Calculated properties

r²SCAN run on Cd4SnSTe4 in R-3m finished: volume per atom = 27 A^3/atom
MACE-MPA-0 (machine-learned potential) run on Cs2InH5 in P4/mmm finished: volume per atom = 22 A^3/atom
MACE-MPA-0+D3(BJ) (machine-learned potential) run on La3AsS3 in P2_1/m, -1.6% uniaxial strain along [001] finished: volume per atom = 28 A^3/atom
PET-OMAD-S (machine-learned potential) run on CaZnGe in P63/mmc finished: volume per atom = 21 A^3/atom
GGA-PBEsol run on K2SI3Br3 in Fmm2, +1.6% biaxial strain in the (001) plane finished: volume per atom = 34 A^3/atom
r²SCAN run on Co4Cu3 in R-3m finished: volume per atom = 11 A^3/atom
LDA run on TaCo4Au in F-43m finished: volume per atom = 12 A^3/atom
GGA-PBEsol run on Au2MoO4 in Fd-3m finished: volume per atom = 14 A^3/atom
r²SCAN run on AgTlO2 in R-3m finished: volume per atom = 16 A^3/atom
HSE06 run on IrBiSe in P213, +1.6% uniaxial strain along [111] finished: volume per atom = 21 A^3/atom
PET-MAD-S 1.6 (machine-learned potential) run on RbCl2 in I4/mmm, +1.5% biaxial strain in the (110) plane finished: volume per atom = 36 A^3/atom
r²SCAN run on ordered Mg0.8Hg0.2O in C2/m finished: volume per atom = 10 A^3/atom